Calculated properties

We ran r2SCAN on the 99Ru Mössbauer spectrum of ScRuAl3 (Pm-3m, cubic) and found that its ruthenium isomer shift referenced to metallic ruthenium is -0.23 mm/s, its quadrupolar coupling constant at the Ru nucleus is 0.11 mm/s, its principal EFG component Vzz at the Ru site is 1.40 ×10²¹ V/m² and its asymmetry parameter of the electric field gradient at Ru is 0.00.
When the 99Ru Mössbauer spectrum of Y2RuAl (P4/mmm, tetragonal) is calculated with r2SCAN, the ruthenium isomer shift referenced to metallic ruthenium is -0.13 mm/s, the quadrupolar coupling constant at the Ru nucleus is 0.23 mm/s, the principal EFG component Vzz at the Ru site is 2.91 ×10²¹ V/m² and the asymmetry parameter of the electric field gradient at Ru is 0.00.
When the 99Ru Mössbauer spectrum of Y5RuSn2 (Pnma, orthorhombic) is calculated with r2SCAN, the ruthenium isomer shift referenced to metallic ruthenium is 0.33 mm/s, the quadrupolar coupling constant at the Ru nucleus is -0.76 mm/s, the principal EFG component Vzz at the Ru site is -9.80 ×10²¹ V/m² and the asymmetry parameter of the electric field gradient at Ru is 0.71.
We ran r2SCAN on the 99Ru Mössbauer spectrum of ThRu2B2 (Fddd, orthorhombic) and found that its ruthenium isomer shift referenced to metallic ruthenium is 0.03 mm/s, its quadrupolar coupling constant at the Ru nucleus is 0.91 mm/s, its principal EFG component Vzz at the Ru site is 11.8 ×10²¹ V/m² and its asymmetry parameter of the electric field gradient at Ru is 0.28.
When the 99Ru Mössbauer spectrum of TmRuGa3 (Pm-3m) is calculated with r2SCAN, the ruthenium isomer shift referenced to metallic ruthenium is -0.40 mm/s, the quadrupolar coupling constant at the Ru nucleus is 0.22 mm/s, the principal EFG component Vzz at the Ru site is 2.84 ×10²¹ V/m² and the asymmetry parameter of the electric field gradient at Ru is 0.00.
When the 99Ru Mössbauer spectrum of YRuPdSi2 (I-4m2, tetragonal) is calculated with r2SCAN, the ruthenium isomer shift referenced to metallic ruthenium is -0.36 mm/s, the quadrupolar coupling constant at the Ru nucleus is -0.27 mm/s, the principal EFG component Vzz at the Ru site is -3.55 ×10²¹ V/m² and the asymmetry parameter of the electric field gradient at Ru is 0.00.
We ran r2SCAN on the 99Ru Mössbauer spectrum of CaCu3Ga2Ru2O12 (C2/m, monoclinic) and found that its ruthenium isomer shift referenced to metallic ruthenium is -0.03 mm/s, its quadrupolar coupling constant at the Ru nucleus is 0.30 mm/s, its principal EFG component Vzz at the Ru site is 3.88 ×10²¹ V/m² and its asymmetry parameter of the electric field gradient at Ru is 0.12.
When the 99Ru Mössbauer spectrum of Th2RuB10 (Pbam, orthorhombic) is calculated with r2SCAN, the ruthenium isomer shift referenced to metallic ruthenium is -0.05 mm/s, the quadrupolar coupling constant at the Ru nucleus is -0.15 mm/s, the principal EFG component Vzz at the Ru site is -1.88 ×10²¹ V/m² and the asymmetry parameter of the electric field gradient at Ru is 0.20.
We ran r2SCAN on the 99Ru Mössbauer spectrum of Ti3Ru2Pt (P4/mmm, tetragonal) and found that its ruthenium isomer shift referenced to metallic ruthenium is -0.01 mm/s, its quadrupolar coupling constant at the Ru nucleus is -0.04 mm/s, its principal EFG component Vzz at the Ru site is -0.54 ×10²¹ V/m² and its asymmetry parameter of the electric field gradient at Ru is 0.00.
We ran r2SCAN on the 99Ru Mössbauer spectrum of NaRuF5 (C2/c, monoclinic) and found that its ruthenium isomer shift referenced to metallic ruthenium is -0.36 mm/s, its quadrupolar coupling constant at the Ru nucleus is -1.22 mm/s, its principal EFG component Vzz at the Ru site is -15.8 ×10²¹ V/m² and its asymmetry parameter of the electric field gradient at Ru is 0.54.
We ran r2SCAN on the 99Ru Mössbauer spectrum of HfTaRu2 (Fm-3m, cubic) and found that its ruthenium isomer shift referenced to metallic ruthenium is -0.07 mm/s and its quadrupolar coupling constant at the Ru nucleus is 0.00 mm/s.
We ran r2SCAN on the 99Ru Mössbauer spectrum of RuCu3Zn4 (P4/mmm, tetragonal) and found that its ruthenium isomer shift referenced to metallic ruthenium is -0.58 mm/s, its quadrupolar coupling constant at the Ru nucleus is 0.18 mm/s, its principal EFG component Vzz at the Ru site is 2.30 ×10²¹ V/m² and its asymmetry parameter of the electric field gradient at Ru is 0.00.
We ran r2SCAN on the 99Ru Mössbauer spectrum of VNi2Ru (P4/mmm) and found that its ruthenium isomer shift referenced to metallic ruthenium is 0.07 mm/s, its quadrupolar coupling constant at the Ru nucleus is -0.55 mm/s, its principal EFG component Vzz at the Ru site is -7.12 ×10²¹ V/m² and its asymmetry parameter of the electric field gradient at Ru is 0.00.
When the 99Ru Mössbauer spectrum of LaRu2Sn2B (P4/mmm, tetragonal) is calculated with r2SCAN, the ruthenium isomer shift referenced to metallic ruthenium is -0.53 mm/s, the quadrupolar coupling constant at the Ru nucleus is 0.28 mm/s, the principal EFG component Vzz at the Ru site is 3.59 ×10²¹ V/m² and the asymmetry parameter of the electric field gradient at Ru is 0.14.
When the 99Ru Mössbauer spectrum of MnFeRu4Ga2 (P4/mmm, tetragonal) is calculated with r2SCAN, the ruthenium isomer shift referenced to metallic ruthenium is -0.38 mm/s and the quadrupolar coupling constant at the Ru nucleus is -0.02 mm/s.
We ran r2SCAN on the 99Ru Mössbauer spectrum of Ru2HfSn (P4/mmm, tetragonal) and found that its ruthenium isomer shift referenced to metallic ruthenium is -0.51 mm/s, its quadrupolar coupling constant at the Ru nucleus is 0.22 mm/s, its principal EFG component Vzz at the Ru site is 2.84 ×10²¹ V/m² and its asymmetry parameter of the electric field gradient at Ru is 0.88.